## bare Cu(111), reaction [C4H4N]* + HfCp(NMe2)3 → NMe2* + [C4H4N]Hf(C5H5)(NMe2)2* (HfCp(NMe2)3 = (cyclopentadienyl)tris(dimethylamido)hafnium) at a full inhibitor layer of pyrrole (bound by pyrrole → C4H4N* + ½ H2; 4.0 per nm²), less one molecule per cell,, 1.48 nm² cell, gas at 10 Pa
transition-state theory on r2SCAN+rVV10 results
remark: not checked against measurements; a product has no bond to the surface, and might desorb; from a constrained structure, not a true saddle; the product can fall back, so it assumes a further step that takes 1 s; with estimated vibrations
lg(r_net / s⁻¹) per site, competing pathways excluded, T = 150 °C: -2.7
lg(r_net / s⁻¹) per site, competing pathways excluded, T = 250 °C: -5.2
lg(r_net / s⁻¹) per site, competing pathways excluded, T = 350 °C: -6.8

## van der Waals stack of 4 MoSe2 layers ordered AbA, BcB, CaC, AbA from the bottom up, planes listed from the bottom, A/B/C for anions, doped via symmetric top and back gates, Fermi-Dirac smearing of 300 K, atomic coordinates frozen
LDA results
remark: not checked against measurements
fraction of carriers in layer 3 from the bottom at an electron density of 1×10¹³ cm⁻²: 0.23
fraction of carriers in layer 4 from the bottom at an electron density of 1×10¹³ cm⁻²: 0.07
fraction of carriers in layer 1 from the bottom at an electron density of 3×10¹³ cm⁻²: 0.31
fraction of carriers in layer 2 from the bottom at an electron density of 3×10¹³ cm⁻²: 0.34
fraction of carriers in layer 3 from the bottom at an electron density of 3×10¹³ cm⁻²: 0.24
fraction of carriers in layer 4 from the bottom at an electron density of 3×10¹³ cm⁻²: 0.11

## amorphous InGaZnO_x (In/Ga/Zn molar ratio 1/1/2), In atom (neighbours O at 2.09, 2.15, 2.18, 2.25 and 2.28 Å; nearest metal Zn at 2.80 Å; 2.13 Å from the defect) at an O vacancy (charge +1; the missing O was bonded to 1 In, 1 Ga and 2 Zn; nearest metals Ga at 1.9 Å, Zn at 1.9 Å, In at 2.1 Å, Zn at 2.4 Å and In at 3.3 Å)
r2SCAN results
remark: not checked against measurements; a learned potential made the glass; it may ionize in a larger cell; this method's Ga and In couplings were 30 to 70% too small in two measured radicals; the isotropic part lacks core polarization; this form is never the stable one in HSE06
a_iso(¹¹⁵In): 202 MHz
¹¹⁵In hyperfine coupling tensor principal component (smallest in magnitude): 182 MHz
principal hyperfine parameter A_ii of ¹¹⁵In (second largest in magnitude): 185 MHz
principal value of A(¹¹⁵In) with the largest magnitude: 238 MHz

## Zr2Ni2In in No. 127, r2SCAN-relaxed structure
LAK + Boltzmann transport with a constant relaxation time results
remark: the same calculation in r2SCAN missed its lab check on Hall coefficients for a constant mean free path; so anisotropic that a polycrystal's value can lie far from the mean
ordinary low-field Hall coefficient R_H for B ∥ a at 295 K (negative for electrons): 3.51 ×10⁻¹⁰ m³/C
weak-field ordinary Hall constant at 295 K for a c-axis field (positive if hole-like): 9.71 ×10⁻¹⁰ m³/C
orientationally averaged weak-field ordinary Hall coefficient at 295 K: 5.58 ×10⁻¹⁰ m³/C